DFT (PBEsol) predicts that NaZn2InS4 in Cm (remark: doubtful) has a directional harmonic mean hole mass ⟨1/m_h*⟩⁻¹ of 1.128 m0.

DFT (PBEsol) predicts that HgZn2S3 in P3m1 has a directional harmonic mean hole mass ⟨1/m_h*⟩⁻¹ of 0.281 m0, a VRH shear modulus G of 25.83 GPa, a VRH-averaged elastic modulus E of 69.04 GPa, an elastic stiffness constant C11 of 106.0 GPa and an elastic stiffness constant C12 of 49.08 GPa.

AM05 gives LuCuO2 in R-3m (remark: doubtful) a directional harmonic mean hole mass ⟨1/m_h*⟩⁻¹ of 1.346 m0.

r2SCAN+D3(BJ) predicts that LuSb5TeO12 in P1 (remark: doubtful) has a directional harmonic mean hole mass ⟨1/m_h*⟩⁻¹ of 2.974 m0.

r2SCAN meta-GGA gives Cs2CdGeSO3 in P1 (remark: doubtful) a directional harmonic mean hole mass ⟨1/m_h*⟩⁻¹ of 2.706 m0.

r2SCAN+D3(BJ) predicts that YInSe3 in R3m has a directional harmonic mean hole mass ⟨1/m_h*⟩⁻¹ of 0.554 m0.

r2SCAN meta-GGA predicts that InGa4P4As in R3m has a directional harmonic mean hole mass ⟨1/m_h*⟩⁻¹ of 0.220 m0.

MS-PBEl gives GaAlS2Se in Cm a directional harmonic mean hole mass ⟨1/m_h*⟩⁻¹ of 1.079 m0.

r2SCAN+D3(BJ) gives InGa3Se3S in Pm a directional harmonic mean hole mass ⟨1/m_h*⟩⁻¹ of 0.322 m0.

DFT-LDA gives Rb4Li4SeSTe2 in I4mm a directional harmonic mean hole mass ⟨1/m_h*⟩⁻¹ of 0.784 m0, a VRH shear modulus G of 15.43 GPa, a VRH-averaged elastic modulus E of 38.72 GPa, a highest phonon frequency at q = 0 for the cell used in the calculation of 398.3 cm^-1, a Hill-averaged Poisson ratio of 0.255 and a v_L (polycrystal) of 3.498 km/s.

r2SCAN meta-GGA predicts that a 2D sheet of HfTiSnS6 in Cm (3-layer) has a directional harmonic mean hole mass ⟨1/m_h*⟩⁻¹ of 0.487 m0.

HSE06 hybrid DFT predicts that CuCd2AlSe4 in I-4 has a directional harmonic mean hole mass ⟨1/m_h*⟩⁻¹ of 0.374 m0.

r2SCAN meta-GGA gives Ag2CdSnS3Se in Cm a directional harmonic mean hole mass ⟨1/m_h*⟩⁻¹ of 0.275 m0 and an optical transition energy (median) of 4.822 eV.

r2SCAN meta-GGA gives MgCd3ZnTe5 in R3m a directional harmonic mean hole mass ⟨1/m_h*⟩⁻¹ of 0.266 m0.

rVV10 predicts that ZrTiSnS6 in R3 (remark: doubtful: the gap is so narrow that the bands may be inverted) has a directional harmonic mean hole mass ⟨1/m_h*⟩⁻¹ of 0.813 m0.

PBEsol+D3(BJ)-ATM gives Sb2S2Te in R3m a directional harmonic mean hole mass ⟨1/m_h*⟩⁻¹ of 0.150 m0, a VRH shear modulus G of 31.63 GPa, a VRH-averaged elastic modulus E of 78.92 GPa, an elastic stiffness constant C11 of 107.7 GPa and an elastic stiffness constant C12 of 29.39 GPa.